Calculated properties

Task: estimate the HSE06 result for Fe11O16 (Pm).
Answer: calculated band-gap energy 0.65 eV